Q: What does DFT-HSE06 give for the oxygen-niobium pair (O_i–Nb_Hf) in monoclinic hafnia (charge 0, spin 1/2, about C1 symmetry, nucleus: O with 3 Hf at 2.04 to 2.16 Å, 2.55 Å from the atom with the most spin) (remark: this charge is never the stable one)?
A: The p contribution to the site's PAW-sphere spin magnetisation is 0.025 electrons.

Q: What does HSE06 on r²SCAN geometries give for MgZnO2 (Pmc21) with Al on 6.25% of the Zn sites (1.3×10²¹ cm⁻³) (ordered alloy, periodic array of neutral dopants, at the undoped r2SCAN lattice, no spin-orbit coupling) (remark: not checked against measurements)?
A: The EF − EC (rigid-band approximation, undoped host at the same electron concentration) is 1.103 eV and the density of states at the Fermi energy for a rigid-band model of the pristine host with equal electron density is 2.2e+21 per eV per cm³.

Q: What does PBEsol ΔSCF on r²SCAN+rVV10 geometries give for a Si atom (in Cl3Si; bonded to 3 Cl, and to O of the surface) of the adsorbed product of the step Si2Cl6 → SiCl3* + SiCl3* (SiCl3 = trichlorosilyl) on bare MgO(100) (coverage 0.71 per nm²) (remark: not checked against measurements; the product may have lower forms)?
A: The Si 2p3/2 binding energy minus that of Si bonded to 3 Cl and Si in gaseous Si2Cl6 is -1.06 eV.

Task: estimate the HISS result for substitutional scandium on the titanium site (Sc_Ti) in anatase (titanium dioxide) (spin-polarized, total moment 0 μB at charge state +1 and 1 μB at charge state 0) (remark: the same atoms are lower as another defect; the spin is unsure; may be a broken-symmetry spin state; such values missed their lab check).
Answer: E_rel (q = +1, from the q = 0 geometry) 1.51 eV, electron–phonon coupling strength (Huang–Rhys factor) in charge state +1, from the geometry of charge state 0 34, effective phonon energy ħΩ in charge state +1, along the +1/0 configuration coordinate 41 meV, E_rel (q = 0, from the q = +1 geometry) 1.65 eV, electron–phonon coupling strength (Huang–Rhys factor) in charge state 0, from the geometry of charge state +1 34 and effective phonon energy ħΩ in charge state 0, along the +1/0 configuration coordinate 44 meV

Q: What does DFT-HSE06 give for substitutional vanadium on the silicon site neighboring substitutional arsenic on the silicon site in 4H-silicon carbide (P63mc) (ground-state configuration in each charge state) (remark: the pair may not be bound; not checked against measurements)?
A: The ε(2+/+) − Ev is 0.57 eV, the dε(+2/+1)/dP, referenced to the VBM is 10 meV/GPa and the linear pressure coefficient of E_CBM − ε(+2/+1) is -8 meV/GPa.

Task: estimate the r²SCAN on HSE06 geometries result for the gallium-carbon pair (Ga_Al–C_O) in corundum (aluminum oxide) (charge 0, spin 1, about C1 symmetry, nucleus: O with 4 Al at 1.86 to 1.99 Å, 2.73 Å from the atom with the most spin, mean of 2 alike).
Answer: CQ(¹⁷O) 2.14 MHz and spin-up minus spin-down electron count in the atom's Voronoi cell 0.043 electrons

Q: What does r²SCAN ΔSCF give for an O atom (bonded to 3 Hf at 1.99 to 2.16 Å; 2.7 Å from the defect's centre; 4.4 Å into the monoclinic HfO2(010) from the electrode's outer plane) at H on O's site (1.7 Å into the monoclinic HfO2(010) from the electrode's outer plane) in a stack of monoclinic HfO2(010) with platinum(111) top and bottom electrodes (remark: atoms' shifts narrowly missed their lab check; one small model of the interface)?
A: The O 1s BE shift vs. the same atom without the defect is 0.33 eV.

Q: What does DFT-PBEsol give for the band of the bend of CH bonded to two C and Pt (the 2nd highest in wavenumber of 5 such; one mode per cell) at the reacting site after the step Pt(MeCp)Me3 → C9H15Pt* + H* (Pt(MeCp)Me3 dissociates at a C-H bond of the ring's methyl) on (2×2)-O/Ru(0001), 0.25 ML in hcp hollow sites (cell area 1.0 nm²) (remark: such values missed their lab check in r2SCAN+rVV10; the product may have lower forms)?
A: The harmonic wavenumber is 1191 1/cm.

Task: estimate the DFT-PBEsol result for CaTiO3 perovskite with combined Bi_Ca and K_Ca substitution (1 and 1 per 8 f.u.) (lowest-energy config. found, stress = 0, SG Pm, pseudocubic a ≤ b ≤ c, single domain, 0 K, const. strain) (remark: the same calculation in r2SCAN+rVV10 missed its lab check; the perovskite cell's tilts and polarity may come from its cation order; a very soft mode makes the permittivity uncertain along one axis; functionals disagree over twofold along one direction; functionals give different space groups; the cell is polar, so this may be a frozen ferroelectric's response; r2SCAN+rVV10 overestimates undoped CaTiO3's permittivity).
Answer: smallest eigenvalue of the static dielectric tensor 29.2, intermediate principal value of the static permittivity tensor 144 and ε_static (largest eigenvalue) 179

Q: What does RPBE//rev-vdW-DF2 give for CH2OH adsorbed on Rh(211) precovered with 1.7 hfac per nm² (1.78 nm² cell, hfac: hexafluoroacetylacetonate) (remark: the same calculation in rev-vdW-DF2 missed its lab check on clean surfaces; the layer has a lower arrangement that the search missed; the search may have missed a lower arrangement of the layer; the clean surface's cell may differ in width)?
A: The change in adsorption energy relative to the clean surface (positive = weaker binding) is -0.09 eV.

Q: What does DD-PBE0 on HSE06 geometries give for the zirconium-zinc pair (Zr_Al–Zn_Al) in wurtzite aluminum nitride (P63mc) (charge -1, spin 1/2, about Cs symmetry, nucleus: N with 3 Al at 1.84 to 1.87 Å and 1 Zr at 2.13 Å, 2.13 Å from the atom with the most spin, mean of 2 alike)?
A: The ¹⁴N Fermi contact hyperfine constant is -1.17 MHz, the ¹⁴N anisotropic hyperfine constant b (A∥ = a + 2b) is 1.67 MHz, the e²Qq/h (¹⁴N) is -0.73 MHz and the spin-up minus spin-down electron count in the atom's Voronoi cell is 0.047 electrons.

Q: What does RPBE//r²SCAN+rVV10 give for the etch step (*N)2(*NH)SiF + H2O(g) → (*N)2SiF(OH)···*NH2 (H2O adding across the Si-N back bond (to *NH)) on amorphous Si3N4 with 4.3 F and 4.3 NH per nm² (at the Si that starts bonded to F at 1.59, N at 1.69, N at 1.80 and N at 1.84 Å, 1.16 nm² cell) (remark: r2SCAN+rVV10 missed its lab check on barriers; its edge-sharing tetrahedra may be unusually reactive; one patch of a glass that a learned potential made; one site of one small amorphous model; other bonds change too; the surface is metastable, as it has a lower form)?
A: The back-reaction barrier is 4.04 eV.

Task: estimate the DFT-r2SCAN result for an extra Zn atom in amorphous Y2O3 (charge +1, mean over cells' lowest sites) (remark: this method missed its lab check; a learned potential made the glass).
Answer: shortest Zn–X distance (X = any atom) 1.93 Å

Task: estimate the rev-vdW-DF2 result for the reaction Ni(EtCp)2* → Ni(cyclo[C(CHCH3)CHCHCHCH])(EtCp)* + H* on Ni/Si-terminated NiSi(111) precovered with 2.6 Si per nm² (surface cell area 1.54 nm²) (remark: this method missed its lab check on clean surfaces' barriers).
Answer: activation energy (Ea) relative to the adsorbed reactant state 1.06 eV and TS energy vs. gas-phase reactant -0.81 eV

Task: estimate the r²SCAN+rVV10 result for In-substituted polar orthorhombic HfO2 with In on 6.25% of cation sites and 1.56% of the O sites vacant to compensate it (uniform cation-plane-crossing switching path through Pbcm (oxygen crosses), (001) film, ε_biax = -2%, one quasirandom Hf30In2O63 cell).
Answer: mean anion displacement relative to the cations 0.700 Å and anion effective charge Z_eff averaged over its displacement -1.99 e

Task: estimate the PBE0-D3(BJ)//ωB97X-D3(BJ) result for the gas-phase ligand exchange Cu(acac)2 + Al(CH3)3 → Cu(acac)(CH3) + Al(acac)(CH3)2 (acac: acetylacetonate) (remark: not checked against measurements).
Answer: 298 K reaction enthalpy -91.2 kJ/mol